Computed values

Calculations on the (11-20) surface of CCrNNb [R3m] (6.1 Å film) with GGA-PBEsol yield a DOS within ~0.2 eV of E_F of 0.558 states/eV per atom, a degree of spin polarisation around E_F of 8.53 % and a largest on-site spin moment of 0.773 Bohr magnetons.
With r²SCAN, we obtain for Pb incorporated on the Ga sublattice in GaIn2N3 [Cc] (1 in 6) a lattice parameter a of 10.37 angstrom, a b of 5.990 angstrom, a c-axis length of 6.562 angstrom, a mean distance between the dopant and its 4 nearest neighbours of 2.210 angstrom and a per-atom volume change ΔV/V_0 of 3.159 %.
Calculations on Te substituting for Br in RbMgSbBr6 [P312] (16.7% Te) with PBEsol+D3(BJ) (remark: doubtful: the k-mesh, or the interpolation on it, may be too coarse) yield a total spin moment per cell of 0.499 Bohr magnetons and a largest on-site spin moment of 0.164 Bohr magnetons.
Calculations on BeCdHg2Te4 [I-42m] with PET-MAD-S 1.6 (machine-learned potential) yield a G_H of 17.89 GPa, an E_Hill of 47.20 GPa, an elastic stiffness coefficient c11 of 59.13 GPa, an elastic stiffness coefficient c12 of 35.79 GPa, an elastic stiffness coefficient c13 of 36.16 GPa and an elastic stiffness coefficient c33 of 57.02 GPa.
Calculations on Bi incorporated on the Cu sublattice in CuNi2O6Te [R3] (1 in 4) with r²SCAN (remark: doubtful) yield a degree of spin polarisation around E_F of -94.32 %.
Calculations on neutral Cd on the Sn site in As4Cd2GeSn [I-42m] (32-atom cell) with r²SCAN yield a DOS within ~0.4 eV of E_F of 0.294 states/eV per atom.
With HLE17, we obtain for Si4CSn3 [Pmm2] a DOS within ~0.4 eV of E_F of 0.134 states/eV per atom.
Calculations on the (001) surface of CuCo2As2O8 [P-1] (6.2 Å film) with HSE yield an electron affinity (EA) of 5.2 eV.
Calculations on the (110) surface of YbPtSb [F-43m] (9.2 Å film) with HSE yield a work function of 3.6 eV.
Calculations on Cr incorporated on the Ga sublattice in zinc-blende gallium nitride [F-43m] (12.5% Cr) with r²SCAN yield a lattice parameter a of 4.507 angstrom, a mean distance between the dopant and its 4 nearest neighbours of 1.953 angstrom and a per-atom volume change ΔV/V_0 of 0.600 %.
Calculations on Cl2CrF [Immm] with rVV10 yield a largest on-site spin moment of 2.445 Bohr magnetons.
Calculations on O3Sr4 [P-43m] with MACE-MPA-0 (machine-learned potential) yield a G_H of 14.82 GPa, an E_Hill of 37.85 GPa, an elastic stiffness coefficient c11 of 38.87 GPa, an elastic stiffness coefficient c12 of 22.95 GPa, an elastic stiffness coefficient c44 of 22.45 GPa and a ν_H of 0.277.
Calculations on Ir incorporated on the Ge sublattice in rutile germanium dioxide (1 in 8) with PBEsol+SOC (remark: doubtful: the moment doesn't fit the electron count, so bands are partly filled on this k-mesh) yield a total spin moment per cell of 0.683 Bohr magnetons, a largest on-site spin moment of 0.414 Bohr magnetons and a maximum absolute site-resolved orbital moment m_orb of 0.227 Bohr magnetons.
Calculations on the (100) surface of Al4Ca [I4/mmm] (10.7 Å film) with HISS yield a calculated bandgap energy of 0.0 eV.
Calculations on the (101) surface of Ti2VGe2 [P4/mbm] (7.7 Å film) with GGA-PBEsol yield a DOS within ~0.2 eV of E_F of 0.846 states/eV per atom.
Calculations on a slab model of the (001) surface of Ag2In (about 12 Å thick ({0001} on the underlying hexagonal axes)) with r²SCAN yield a work function of 4.3 eV.
Calculations on Cu incorporated on the Cd sublattice (site 2 of 2) in CdHgMgTe3 [P3m1] (16.7% Cu) with r²SCAN (remark: doubtful) yield a total spin moment per cell of 0.327 Bohr magnetons and a largest on-site spin moment of 0.076 Bohr magnetons.
Calculations on Al2Cu4Zn3 [P-3m1] with r²SCAN+rVV10 yield a DOS within ~0.2 eV of E_F of 0.160 states/eV per atom.
With PET-OMat-S (machine-learned potential), we obtain for Co incorporated on the Mg sublattice in magnesium acetylide [P4_2/mnm] (1 in 16) an energy of substitution of 2.6 eV.
With GGA-PBEsol, we obtain for the (100) surface of Al4MgY [Immm] (6.7 Å film) a work function of 4.1 eV.
With PET-OMat-S+D3(BJ) (machine-learned potential), we obtain for the (100) surface of GaAl4N5 [I-4] (10.4 Å film) a surface energy per unit area of 4.3 J/m².
With TPSSh, we obtain for a neutral Mg interstitial in Mg2Cd2S3Se [Cm] (32-atom cell) (remark: doubtful) a calculated max. energy gap near E_F of 1.180 eV.
With HSEsol, we obtain for InGa3BP5 [R3m] a calculated max. energy gap near E_F of 0.863 eV and a calculated HOMO-LUMO gap of 0.863 eV.
Calculations on the (010) surface of AlAu [Pnma] (5.3 Å film) with HSE yield a DOS within ~0.2 eV of E_F of 0.239 states/eV per atom.